Computed values

With HSE06, we obtain for KNOF2 (space group Pnma) a calculated least direct gap of 5.15 eV.